{"compound": "InMe3 adsorbed on α-cristobalite SiO2(101) with 4.9 single silanols per nm²", "system": "coverage 0.61 per nm², intact", "method": "RPA@PBEsol//r2SCAN+rVV10", "remark": "not checked against measurements", "adsorption energy E_ads (negative = exothermic) [eV]": -0.69}